First-principles data

Formula, Method, Remark, Result
orthorhombic Ta3S2 (010) on cubic ZnS (110), r²SCAN+rVV10, this method failed a lab check: work of separation, separation work 0.234 J/m^2
hexagonal CdS (11-20)/rhombohedral Ba3W2O9 (01-12) heterojunction, r²SCAN+rVV10 with HSE06 band edges, -, VBM of CdS relative to Ba3W2O9 1.16 eV; CBM of CdS relative to Ba3W2O9 -1.57 eV